- Al3GaP3As in Amm2: HSE03 (remark: doubtful: it includes the strain energy of another functional's geometry) Ga4P3As–Al4P3As mixing energy (Amm2 endmembers as reference) -2.288 meV atom⁻¹
- AlGa3P3As in Amm2: PBEsol0 (remark: doubtful: it includes the strain energy of another functional's geometry) Ga4P3As–Al4P3As mixing energy (Amm2 endmembers as reference) -1.652 meV atom⁻¹